DFT results

Q: What does r²SCAN with spin–orbit coupling give for KHC2O4 [P21/c]?
A: The valence-band spin splitting is 0.00 meV, the valence-band spin-splitting coefficient α is 0.00 eV Å, the conduction band spin-splitting energy is 0.00 meV and the SOC-induced spin-splitting parameter α (conduction band) is 0.00 eV Å.

Q: What does r²SCAN give for cubic intermetallic Y4Pd12Cu [Im-3m]?
A: The Vzz at the Y nucleus is 0.55 ×10²¹ V/m², the Y quadrupolar asymmetry parameter ηQ is 0.00 and the Vzz at the Cu nucleus is 0.00 ×10²¹ V/m².

Q: What does r²SCAN give for orthorhombic intermetallic CaYPdZn [Amm2]?
A: The density of states at the Fermi level is 0.65 per eV per atom.

Task: estimate the r²SCAN result for orthorhombic intermetallic Ag2Au2Ga [Cmcm].
Answer: interband contribution to ε2 at 3 eV 6.8 and interband contribution to ε2 at 5 eV 4.3

Task: estimate the r²SCAN+rVV10 result for orthorhombic C12H8Br2CoN4 [Pnnm].
Answer: energy above the ground-state hull 291 meV atom⁻¹, cohesive energy per atom 5.10 eV atom⁻¹ and ρ_calc 2.01 g/cm^3

Q: What does r²SCAN give for cubic intermetallic MgZr6In [Pm-3]?
A: The elastic shear modulus is 49.6 GPa, the Young's modulus of elasticity is 126 GPa, the Poisson's ratio ν is 0.27, the ρ_calc is 6.31 g/cm^3, the bulk modulus is 92.0 GPa and the universal anisotropy index A^U is 0.27.

Q: What does r²SCAN give for trigonal Ba3PaTi2O9 (barium protactinium titanium oxide) [P-3m1]?
A: The magnitude of the Ti spin magnetic moment with spin-orbit coupling is 0.34 μ_B and the total spin magnetic moment with spin-orbit coupling is 0.99 μB per formula unit.

Task: estimate the r²SCAN with spin–orbit coupling result for cubic Ni3AgO (nickel silver oxide) [Pm-3m].
Answer: m_orb(Ni) for M ∥ [111] 0.036 μ_B and m_orb(Ni) for M ∥ [1 −1 0] 0.037 μ_B